DFT results

crystal, space group, method, result
CeAuIn, "P-62m, #189", DFT (r2SCAN), average Bader volume of Ce 22.2 Å3; average Bader volume of Au 28.4 Å3; average Bader volume of In 23.7 Å3
TaW8, "I4/mmm, #139", DFT (r2SCAN), average Bader volume of Ta 14.0 Å3; average Bader volume of W 16.4 Å3
La2Ni3PdSb4, "P-4m2, #115", DFT (r2SCAN), average Bader volume of La 22.3 Å3; average Bader volume of Ni 15.5 Å3; average Bader volume of Pd 20.1 Å3; average Bader volume of Sb 24.4 Å3
PbGaO(BO3), "Pnma, #62", DFT (r2SCAN), average Bader volume of Pb 23.8 Å3; average Bader volume of Ga 7.0 Å3; average Bader volume of B 1.7 Å3; average Bader volume of O 13.4 Å3
NiSbTe, "P21/c, #14", DFT (r2SCAN), average Bader volume of Ni 13.5 Å3; average Bader volume of Sb 24.8 Å3; average Bader volume of Te 27.8 Å3
Sn3Sb, "C222, #21", r2SCAN+rVV10, average Bader volume of Sn 26.8 Å3; average Bader volume of Sb 29.7 Å3
P3TeO9, "Cc, #9", DFT (r2SCAN), average Bader volume of P 2.9 Å3; average Bader volume of Te 20.4 Å3; average Bader volume of O 16.5 Å3
Ir2CuSn, "Fm-3m, #225", DFT (r2SCAN), average Bader volume of Ir 18.1 Å3; average Bader volume of Cu 10.3 Å3; average Bader volume of Sn 13.0 Å3
Mn2CoInN, "P4/mmm, #123", DFT (r2SCAN), average Bader volume of Mn 11.3 Å3; average Bader volume of Co 12.2 Å3; average Bader volume of In 19.6 Å3; average Bader volume of N 9.6 Å3
NaGdTe2, "R-3m, #166", r2SCAN+rVV10, average Bader volume of Na 10.1 Å3; average Bader volume of Gd 18.8 Å3; average Bader volume of Te 48.8 Å3
Rb2MnSeS2, "C2/m, #12", r2SCAN+rVV10, average Bader volume of Rb 28.4 Å3; average Bader volume of Mn 11.6 Å3; average Bader volume of Se 40.9 Å3; average Bader volume of S 34.8 Å3
Sc2HfC2, R-3m, DFT (r2SCAN), average Bader volume of Sc 17.2 Å3; average Bader volume of Hf 11.4 Å3; average Bader volume of C 16.8 Å3